Simulation summary

Q: What does r²SCAN give for a (100)-oriented surface of tetragonal HoMn2Si2 (#139) (3.8 Å thick film) (remark: doubtful: the cell isn't fully relaxed)?
A: The electronic density of states near the Fermi level (within about 0.2 eV) is 0.968 states/eV per atom, the spin polarization near the Fermi level is -33.30 % and the largest atomic spin magnetic moment is 3.794 μB.

Task: estimate the LDA result for a (001)-oriented surface of tetragonal SrIr4Ga2Ge4 (#121) (8.9 Å thick film).
Answer: electronic density of states near the Fermi level (within about 0.2 eV) 0.476 states/eV per atom

Q: What does r²SCAN give for a (10-10)-oriented surface of hexagonal Sc3MnAl3Si2 (#189) (17.1 Å thick film) (remark: not the ground state)?
A: The electronic density of states near the Fermi level (within about 0.2 eV) is 0.447 states/eV per atom, the spin polarization near the Fermi level is -47.35 % and the largest atomic spin magnetic moment is 2.967 μB.

Q: What does HSE06 give for a (100)-oriented surface of tetragonal CaAu4Cd2 (#139) (7.1 Å thick film) (remark: doubtful)?
A: The electronic density of states near the Fermi level (within about 0.2 eV) is 0.297 states/eV per atom.

Q: What does HSEsol give for the (10-11) surface of Cu7In6 (R-3m) (4.4 Å film)?
A: The electronic density of states near the Fermi level (within about 0.2 eV) is 0.409 states/eV per atom.

Task: estimate the optB88-vdW result for a slab model of the (110) surface of PtAl (thickness of about 9 Å, with substitution of the outermost Al by Si).
Answer: electronic density of states near the Fermi level (within about 0.2 eV) 0.409 states/eV per atom

Task: estimate the LDA result for a slab model of the (110) surface of SrCaAg2 (~11 Å thick).
Answer: electronic density of states near the Fermi level (within about 0.2 eV) 0.668 states/eV per atom

Task: estimate the r²SCAN+D3(BJ)-ATM result for a (001)-oriented surface of orthorhombic LiRuO3 (#62) (10.0 Å thick film).
Answer: electronic density of states near the Fermi level (within about 0.2 eV) 0.464 states/eV per atom

Q: What does HSE03+SOC give for orthorhombic NbPt2 (#71)?
A: The electronic density of states near the Fermi level (within about 0.2 eV) is 0.467 states/eV per atom and the Fermi velocity averaged over the Fermi surface is 6.860 10⁵ m/s.

Q: What does BEEF-vdW give for a (100)-oriented surface of tetragonal FeCo2Pt (#119) (5.4 Å thick film)?
A: The electronic density of states near the Fermi level (within about 0.2 eV) is 1.138 states/eV per atom, the spin polarization near the Fermi level is -72.15 % and the largest atomic spin magnetic moment is 3.038 μB.

Q: What does LDA give for a slab model of the (100) surface of IrO2 (thickness of about 9 Å, with substitution of the outermost O by Se)?
A: The electronic density of states near the Fermi level (within about 0.2 eV) is 0.615 states/eV per atom.

Q: What does PBEsol give for a slab model of the (11-20) surface of RuCo2PtAl4 (approximately 8 Å thick, {110} in cubic notation, with silicon replacing the outermost aluminum)?
A: The electronic density of states near the Fermi level (within about 0.2 eV) is 0.554 states/eV per atom, the spin polarization near the Fermi level is -7.14 % and the largest atomic spin magnetic moment is 0.320 μB.

Q: What does PBEsol give for the (110) surface of Ti2TaMn (P4/mmm) (12.6 Å film)?
A: The electronic density of states near the Fermi level (within about 0.2 eV) is 1.024 states/eV per atom.

Task: estimate the r²SCAN result for a (11-20)-oriented surface of rhombohedral MgHfSn2 (#166) (8.3 Å thick film).
Answer: electronic density of states near the Fermi level (within about 0.2 eV) 0.486 states/eV per atom

Task: estimate the PBEsol result for a (100)-oriented surface of tetragonal ZrTaAg (#129) (8.5 Å thick film).
Answer: electronic density of states near the Fermi level (within about 0.2 eV) 0.928 states/eV per atom

Q: What does SOGGA give for the (10-10) surface of Zr3Pt2AuAl3 (P-62m) (11.8 Å film)?
A: The electronic density of states near the Fermi level (within about 0.2 eV) is 0.607 states/eV per atom.

Q: What does vdW-DF2 give for a (111)-oriented surface of cubic Pd6BBi2 (#225) (19.3 Å thick film)?
A: The electronic density of states near the Fermi level (within about 0.2 eV) is 0.517 states/eV per atom.

Task: estimate the r²SCAN result for a (100)-oriented surface of tetragonal HfCu2Si2 (#139) (3.7 Å thick film).
Answer: electronic density of states near the Fermi level (within about 0.2 eV) 0.629 states/eV per atom

Q: What does PBEsol give for the (101) surface of Sc3RhCo2 (P4/mmm) (5.9 Å film) (remark: doubtful)?
A: The electronic density of states near the Fermi level (within about 0.2 eV) is 0.746 states/eV per atom and the spin polarization near the Fermi level is -2.41 %.

Q: What does PBEsol give for a (110)-oriented surface of tetragonal Ti5Pd3 (#123) (10.2 Å thick film)?
A: The electronic density of states near the Fermi level (within about 0.2 eV) is 1.119 states/eV per atom.

Q: What does r²SCAN give for the (110) surface of Fe4Pt3Ni (P4/mmm) (7.5 Å film)?
A: The electronic density of states near the Fermi level (within about 0.2 eV) is 0.780 states/eV per atom, the spin polarization near the Fermi level is -64.67 % and the largest atomic spin magnetic moment is 3.468 μB.

Task: estimate the HISS result for a slab model of the (100) surface of ZrNb2C2 (thickness t ≈ 10 Å (ordered-cell indices), Ge substitution at the outermost C sites).
Answer: electronic density of states near the Fermi level (within about 0.2 eV) 0.321 states/eV per atom

Task: estimate the AM05 result for a (110)-oriented surface of L21 HfNi2Ga (6.4 Å thick film).
Answer: electronic density of states near the Fermi level (within about 0.2 eV) 0.494 states/eV per atom

Task: estimate the r²SCAN result for a (001)-oriented surface of orthorhombic PdAg2 (#62) (13.6 Å thick film).
Answer: electronic density of states near the Fermi level (within about 0.2 eV) 0.315 states/eV per atom

Task: estimate the HSEsol+SOC result for a (110)-oriented surface of cubic Mg2YAg (#216) (7.4 Å thick film).
Answer: electronic density of states near the Fermi level (within about 0.2 eV) 0.638 states/eV per atom

Q: What does HISS+SOC give for a (10-10)-oriented surface of hexagonal Mg3Y3Pt2Al (#189) (12.9 Å thick film) (remark: doubtful)?
A: The electronic density of states near the Fermi level (within about 0.2 eV) is 0.564 states/eV per atom.

Task: estimate the LDA result for a slab model of the (110) surface of Sc2RuIr (thickness of about 9 Å, with substitution of the outermost Ir by Pt).
Answer: electronic density of states near the Fermi level (within about 0.2 eV) 0.681 states/eV per atom

Q: What does r²SCAN+rVV10 give for tetragonal WRh (#123)?
A: The electronic density of states near the Fermi level (within about 0.2 eV) is 0.461 states/eV per atom and the Fermi velocity averaged over the Fermi surface is 7.542 10⁵ m/s.

Task: estimate the PBEsol result for tetragonal Nb2TiMoC4 (#119).
Answer: electronic density of states near the Fermi level (within about 0.2 eV) 0.400 states/eV per atom, Hill shear modulus 210.7 GPa, Hill-averaged Young's modulus 518.1 GPa, elastic stiffness coefficient c11 692.3 GPa, elastic stiffness coefficient c12 134.6 GPa and elastic stiffness coefficient c13 129.7 GPa

Q: What does LDA give for a (10-11)-oriented surface of omega-Ti (6.8 Å thick film)?
A: The electronic density of states near the Fermi level (within about 0.2 eV) is 1.884 states/eV per atom.

Q: What does HSEsol give for the (11-20) surface of TiHf2NbC4 (R3m) (6.4 Å film)?
A: The electronic density of states near the Fermi level (within about 0.2 eV) is 0.316 states/eV per atom.

Q: What does r²SCAN give for a (110)-oriented surface of cubic ScNbRuRh (#216) (11.2 Å thick film)?
A: The electronic density of states near the Fermi level (within about 0.2 eV) is 0.638 states/eV per atom.